Simulation summary

When a neutral Ti interstitial in CuTi2O5 in C2/c (32-atom cell) is calculated with r²SCAN+D3(BJ)-ATM, the net spin magnetic moment per cell is 0.000 Bohr magnetons and the largest on-site spin moment is 0.000 Bohr magnetons.